Calculated properties

| Formula | Symmetry | Case | Theory | Result |
|---|---|---|---|---|
| LiInSiO$_{4}$ olivine | - | neutral vacancy on the O sublattice | DFT (r2SCAN) | change of the net moment by a vacancy 0.00 μB |
| Ba4IrO6 | R-3c | - | DFT (r2SCAN) | elongation of the equilibrium shape 1.345; flatness of the equilibrium shape 1; share of the equilibrium shape on its main form of face 39 %; mean surface energy of the equilibrium shape 0.78 J/m²; formation energy of a 5 nm particle -2.274 eV per atom; sphericity of the equilibrium shape 0.93 |